First-principles data

OsTi6Te2 (No. 189) / r2SCAN+rVV10 / enthalpy of formation: -0.5 eV per atom
AlBeB (No. 216) / r2SCAN+rVV10 / enthalpy of formation: -0.1 eV per atom